{"compound": "TiZrSnSe6", "space_group": "R3", "method": "BEEF-vdW", "E_f [eV/atom]": -0.86}
{"compound": "Cs2SeN2", "space_group": "R-3m", "method": "PET-MAD-S 1.6+D3(BJ) (machine-learned potential)", "single-crystal elastic constant C44 [GPa]": 7.85, "Poisson's ratio (Hill)": 0.242, "vL (polycrystal) [km/s]": 2.627, "S-wave velocity of the polycrystalline material [km/s]": 1.532, "Debye temperature ΘD from the average sound velocity [K]": 161.0}
{"compound": "InGa2AlAs4", "space_group": "Pmm2", "method": "DFT (PBEsol)", "lowest zone-centre optic mode frequency (negative when imaginary) [cm⁻¹]": 51.89}
{"compound": "Ca2Al2Se5", "space_group": "P-3m1", "method": "SevenNet-l3i5+D3(BJ) (machine-learned potential)", "volume [Å³ per atom]": 25.5}
{"compound": "MgHg4STe4", "space_group": "Imm2", "method": "DFT (PBEsol)", "lowest zone-centre optic mode frequency (negative when imaginary) [cm⁻¹]": 13.88}
{"compound": "RbZnAs", "space_group": "P-6m2", "system": "cell parameters taken from KZnAs", "method": "PBEsol+D3(BJ)", "calculated direct band gap [eV]": 0.785}
{"compound": "Al2At3", "space_group": "I41/amd", "method": "DFT (r2SCAN)", "remark": "doubtful", "E_f [eV/atom]": -0.03}
{"compound": "ZnO", "space_group": "F-43m", "method": "vdW-DF2", "calculated band gap [eV]": 0.62, "experiment": "band gap 3.27 eV (zinc blende)"}
{"compound": "Tl4SbPBi2", "space_group": "I-4", "method": "DFT (r2SCAN)", "volume [Å³ per atom]": 36.5}
{"compound": "RbMgH2Cl", "space_group": "P4/mmm", "method": "DFT (r2SCAN)", "average high-frequency dielectric constant": 3.139, "orientationally averaged refractive index in the long-wavelength limit": 1.772, "double refraction (ne − no)": -0.039}
{"compound": "In2GaAlP4", "space_group": "R3m", "method": "DFT (r2SCAN)", "lattice parameter a [Å]": 4.017, "c lattice constant [Å]": 39.50, "density [g/cc]": 4.062, "average nearest-neighbor distance [Å]": 2.411}
{"compound": "FeGaGe", "space_group": "F-43m", "method": "SevenNet-l3i5 (machine-learned potential)", "volume [Å³ per atom]": 15.3}